DFT results

formula; space group; case; method; remark; result
reaction Al(N(CH3)2)Cl* → Al(N(CH3)2)* + Cl* on Al/Cu-terminated η2-CuAl(001) (axes b < c < a); -; -; optB88-vdW//rev-vdW-DF2; this method puts whole depositions too far uphill; reaction energy at infinite separation of the adsorbed species 0.22 eV
excess argon atom in a-MoN; -; in one cell, at the highest saddle of the easiest endless path, with nearby atoms Mo 2.30, N 2.39, N 2.42, Mo 2.50, N 2.51 Å away; r2SCAN; a learned potential made the glass; "lowest (imaginary) vibrational frequency of Ar in the frozen host, of three modes 19 cm^-1; Ar vibrational frequency (host atoms fixed, middle of three modes) 324 cm^-1; vibration frequency of the stiffest of the three argon modes in a static host 398 cm^-1"
Ge4SeS3; P-1; potassium incorporated on the germanium sublattice, ordered compound, not a random alloy, Wyckoff site 2i, 3 × S at d_avg = 2.44 Å; DD-RSH-CAM + a hydrogenic model with r2SCAN's band mass; this method missed its lab check; "(0/1−) CTL above the VBM 0.04 eV; (0/1−) CTL below the CBM 1.53 eV"
CHC(O)CC(CH)O(ads) → CHC(O)CCO(ads) + CH(ads) on Ir(100); -; -; RPBE//rev-vdW-DF2; -; forward activation barrier from the adsorbed reactant 0.84 eV